IrAl [Pm-3m], on the lattice of NiAl by PET-OMat-S (machine-learned potential) → bulk modulus 410 GPa
PbSi5C6 [P3m1, No. 156] by MACE-MPA-0 (machine-learned potential) → bulk modulus 205 GPa
CoFeNi2 [Pmmm, No. 47] by MEAM (force field) (remark: not the ground state) → bulk modulus 195 GPa
In4Al2Sb3As3 [Pmm2, No. 25] by PET-OMAD-S (machine-learned potential) → bulk modulus 50 GPa
Sc2O2Se [I4/mmm, No. 139] by AM05 → bulk modulus 101 GPa
hcp Fe [P63/mmc] by SevenNet-l3i5 (machine-learned potential) → bulk modulus 126 GPa [measured: Fe (α, Im-3m): bulk modulus = 170 GPa]
WZ GaAs by GFN1-xTB (tight binding) → bulk modulus 55 GPa [measured: GaAs (F-43m): bulk modulus = 75.3 GPa (298 K, adiabatic)]
PdNi3Si4 [Pm, No. 6] by DFT-PBEsol → bulk modulus 181 GPa
Ni7Si4 [P-6m2, No. 187] by DFT-PBEsol → bulk modulus 207 GPa
6H-SiC [P63mc], started as P63mc by DFT (LDA) → bulk modulus 228 GPa [measured: bulk modulus = 215 GPa (6H, single crystal)]
In2GaP3 [Cm, No. 8], Cm ordering by MACE-MPA-0 (machine-learned potential) → bulk modulus 70 GPa
HfTaVN3 [P3m1, No. 156] by PET-OMat-S (machine-learned potential) → bulk modulus 258 GPa